* Ruddlesden–Popper SrTb₂Fe₂O₇: r2SCAN+U (remark: 4f levels left out) calculated minimum vertical gap between the valence and conduction bands 2.95 eV
* Cs₂In₂As₂O₇ [Imm2]: r²SCAN CBM effective mass 1.20 m0
* MnFeIrGa [F-43m]: r²SCAN occupation n_4s per Ga atom 1.2, occupied Ga 4s band centre relative to E_F -7.82 eV, occupation n_4p per Ga atom 2.6, occupied Ga 4p band centre relative to E_F -4.21 eV
* Ba₃RhC₄ [C2/m]: r²SCAN average Bader volume per Ba atom 27.1 Å3, average Bader volume per Rh atom 25.4 Å3, average Bader volume per C atom 16.9 Å3
* La₂RhPdZn [P2₁/m]: r²SCAN real permittivity ε′ at 633 nm 1.8, imaginary dielectric function ε_2(633 nm) 17
* Pd₅Al [Pnma]: r²SCAN mean atomic volume 14.6 Å³ per atom
* K2Ga2As2O7 [Imm2]: r²SCAN occupation n_4s per As atom 1.3, VBM-referenced center of mass of the occupied As 4s partial DOS -6.97 eV, occupation n_4p per As atom 1.8, VBM-referenced center of mass of the occupied As 4p partial DOS -3.68 eV, occupation n_2p per O atom 5.0, VBM-referenced center of mass of the occupied O 2p partial DOS -2.84 eV
* Sr₂CdBiAs [Cmc2₁]: r2SCAN shifted to the HSE06 gap+SOC refractive index n (λ → ∞) 3.38, optical dielectric constant 11.5, n at 589 nm 4.02, Δn (long-wavelength limit) 0.149, birefringence at 589 nm 0.284, direct optical absorption onset E_onset at 1 μm⁻¹ 0.69 eV
* LaCo4Sn12 [Im-3]: r²SCAN average Bader volume per La atom 23.9 Å3, average Bader volume per Co atom 15.3 Å3, average Bader volume per Sn atom 25.3 Å3
* Li₂AgHgF₆ [P1]: r²SCAN nearest-neighbour bond length d(Li–F) 1.87 Å, nearest-neighbour bond length d(Ag–F) 2.09 Å, nearest-neighbour bond length d(Hg–F) 2.28 Å
* RbK4CuAs2 [P63/mmc]: r2SCAN+rVV10 occupation n_4s per As atom 1.8, VBM-referenced center of mass of the occupied As 4s partial DOS -9.29 eV, occupation n_4p per As atom 4.7, VBM-referenced center of mass of the occupied As 4p partial DOS -1.04 eV
* Hf(HPO₃)₂ [P-3m1]: r2SCAN+rVV10 density of states effective mass for electrons 0.99 m0, N_c at 300 K 2.5e+19 cm⁻³, energy of the next conduction band above the lowest one 0.39 eV, hole effective mass 2.0 m0, hole DOS effective mass 2.5 m0, valence band effective density of states N_v at 300 K 9.9e+19 cm⁻³
* Ti3Si4 [Cmcm]: r²SCAN electronic density of states at the Fermi level N(E_F) 0.48 per eV per atom
* K₄GdNp₃O₁₂ [Im-3m]: r²SCAN CBM effective mass 5.50 m0
* BaCo₂S₃ [Cmcm]: r²SCAN nearest-neighbour bond length d(Co–S) 2.23 Å, nearest-neighbour bond length d(Ba–S) 3.35 Å
* Ni₆Zn₅Sn [Cmmm]: r²SCAN real permittivity ε′ at 633 nm -7.7, imaginary dielectric function ε_2(633 nm) 13